Within PBEsol, Au2CuInSn4 in No. 31 (at 0.5 GPa) is found to have a DOS within ~0.4 eV of E_F of 0.390 states/eV per atom.
CSi7 in R3 (+1.6% biaxial strain in the (0001) plane) was studied in PBE, where its DOS within ~0.2 eV of E_F equals 0.116 states/eV per atom, its strain energy equals 4.969 meV/atom and its mean in-plane stress σ_∥ (positive = tensile) equals 3.031 GPa.
BaSrZr2O6 in No. 160 (+1.5% biaxial strain in the (0001) plane) was studied in rigid-ion Morse (force field) (remark: doubtful), where its volume per atom equals 14.8 Å³/atom.
Ta2Nb3P5 in R-3m was studied in PET-OMAD-S (machine-learned potential), where its lowest optical phonon frequency at Γ (imaginary shown as negative) equals -52.85 cm-1.
Within PW91, Sn3Ge6Si in No. 160 is found to have a DOS within ~0.2 eV of E_F of 0.048 states/eV per atom.
Within r2SCAN, Ge2In2STe4 in Cm (at 8 GPa) is found to have a length of lattice vector a of 12.56 Å, a cell parameter along the b axis of 5.677 Å, a unit-cell edge length c of 8.738 Å, a ρ_calc of 6.893 g/cm³, an average distance from each atom to its closest neighbor of 2.686 Å and a shortest S–neighbor distance in the first coordination shell of 2.531 Å.
Within HSE06@PBE, InGa2Al3P6 in Pm (+0.5% biaxial strain in the (010) plane) is found to have a calculated band gap E_g of 2.17 eV.
Within PBEsol, MoFeP in Pnma (+1.5% uniaxial strain along [001]) is found to have a length of lattice vector a of 5.829 Å, a cell parameter along the b axis of 3.616 Å, a unit-cell edge length c of 6.759 Å, a ρ_calc of 8.522 g/cm³, an average distance from each atom to its closest neighbor of 2.277 Å and a shortest P–neighbor distance in the first coordination shell of 2.198 Å.